Ta2NbWS8 [P3m1], P substituting for S (site 4 of 8), 1 in 32 by r2SCAN+rVV10 → substitution energy 2.22 eV
cubic Rb2PbZnF6 [Fm-3m], chlorine on the fluorine site, 1 out of 24 by DFT (PBEsol) → substitution energy 2.08 eV
cubic TiCu3S4 [P-43m], chlorine on the sulfur site, 1 out of 16 by SOGGA → substitution energy -0.75 eV
Cu5Sn [F-43m], Cd substituting for Sn, 1 in 4 by DFT (r2SCAN) → substitution energy 0.04 eV
rock-salt indium monoselenide, beryllium on the indium site, 1 out of 16 by SevenNet-l3i5 (machine-learned potential) → substitution energy 0.14 eV
cubic MgZrRhAl [F-43m], silicon on the aluminum site, 1 out of 8 by DFT (PBEsol) → substitution energy 0.54 eV
gamma-molybdenum monocarbide [P-6m2], palladium on the molybdenum site, 1 out of 18 by PET-MAD-S 1.6 (machine-learned potential) → substitution energy 3.26 eV
Zr3N2S [P63/mmc], Se substituting for S, 1 in 6 by PET-OMAD-S (machine-learned potential) → substitution energy 0.88 eV
rhombohedral Sn3Ge2SiN8 [R3m], carbon on the nitrogen site (site 1 of 4), 1 out of 32 by MACE-MPA-0 (machine-learned potential) → substitution energy 2.23 eV
BiSbAs2 [R3m], Sn substituting for Sb, 1 in 7 by DFT (r2SCAN) (remark: doubtful: it includes the strain energy of another functional's geometry) → substitution energy -0.20 eV
cubic Nb6RuIn [Pm-3], copper on the ruthenium site, 1 out of 4 by DFT (r2SCAN) → substitution energy 1.58 eV
orthorhombic Ta3W13 [Amm2], niobium on the tantalum site (next to 2 Ta and 6 W), 1 out of 6 by hybrid DFT (HSE06) → substitution energy 0.10 eV
triclinic Ga3AlAs2Sb2 [P1], tin on the gallium site (site 2 of 3), 1 out of 12 by DFT (PBEsol) → substitution energy 0.92 eV
hexagonal Ru2B3 [P6_3/mmc], nickel on the ruthenium site, 1 out of 16 by DFT (PBEsol) → substitution energy 1.39 eV
rhombohedral In3GaPSb3 [R3m], tellurium on the phosphorus site, 1 out of 4 by mBEEF (remark: doubtful: it includes the strain energy of another functional's geometry) → substitution energy 0.01 eV
monoclinic Sr3Pt7Zn2 [C2/m], nickel on the zinc site, 1 out of 6 by DFT (r2SCAN) → substitution energy 1.02 eV